Calculated properties

Mg2CdZn2Se5 (space group R3m) by HSE06 => min. optical phonon freq. at Γ (imag. as negative) 28.24 cm-1
Sr₂F₂ClBr (space group P4mm) by PBEsol => min. optical phonon freq. at Γ (imag. as negative) 92.19 cm-1, average κ_L at 300 K 1.974 W m⁻¹ K⁻¹, phonon thermal conductivity perpendicular to the c-axis at 300 K 2.366 W m⁻¹ K⁻¹, phonon thermal conductivity along the c-axis at 300 K 1.191 W m⁻¹ K⁻¹, average lattice thermal conductivity of the isotopically pure crystal at 300 K 1.982 W m⁻¹ K⁻¹, ⟨ε_∞⟩ 3.152
Hf2ZrSe2Te4 (space group P3m1), +1.6% uniaxial strain along [11-20], other dimensions held by r2SCAN+D3(BJ) => min. optical phonon freq. at Γ (imag. as negative) 16.12 cm-1
TaGeP (space group P4/nmm) by HSE06 => min. optical phonon freq. at Γ (imag. as negative) 84.66 cm-1
Si₅C (space group P3m1) by MEAM (force field) => min. optical phonon freq. at Γ (imag. as negative) 149.9 cm-1
AuAg₂Zn (space group P4/mmm) by optB88-vdW => min. optical phonon freq. at Γ (imag. as negative) 84.19 cm-1
CuAl₂AsS₂ (space group I4̄m2), cell parameters taken from CuAl₂AsSe₂ by HSE06 => min. optical phonon freq. at Γ (imag. as negative) 66.45 cm-1
Cu₂ZrP₂ (space group P3̄m1), +4.5% axial strain along [0001] at fixed cross-section by PET-OMat-S (machine-learned potential) => min. optical phonon freq. at Γ (imag. as negative) 98.89 cm-1
ordered In₀.₇₅Al₀.₂₅As₀.₅Sb₀.₅ (space group Cmm2), +1% axial strain along [010] at fixed cross-section by HSE06 => min. optical phonon freq. at Γ (imag. as negative) 48.58 cm-1
HfPtNiZn (space group F4̄3m), (111)-plane biaxial strain: +2%, cell clamped out of plane by HSE06 => min. optical phonon freq. at Γ (imag. as negative) 79.78 cm-1
ordered BeSn₀.₅Ge₀.₅As₂ (space group I4̄), (001)-plane biaxial strain: +2% by HSE06 => min. optical phonon freq. at Γ (imag. as negative) 94.71 cm-1
Pb2CdI6 (space group P-31m), at 1.5 GPa by CHGNet 0.3.0+D3(BJ) (machine-learned potential) (remark: doubtful: it relaxed to a cell whose proportions differ from the given one's by over 8%) => min. optical phonon freq. at Γ (imag. as negative) 15.58 cm-1
ordered Ga₀.₆₂₅In₀.₃₇₅N (space group P3m1) by GFN1-xTB (tight binding) => min. optical phonon freq. at Γ (imag. as negative) 32.55 cm-1
WSSe (space group P-6m2), +3.6% shear strain between [1-100] and [0001] by HSE06+D3 => min. optical phonon freq. at Γ (imag. as negative) 18.05 cm-1
Li4Cl3Br (space group Pm-3m) by PBEsol => min. optical phonon freq. at Γ (imag. as negative) 94.76 cm-1
BeCu₂Cl₄ (space group I4̄2m), external pressure of 16 GPa by HSE06 => min. optical phonon freq. at Γ (imag. as negative) 53.89 cm-1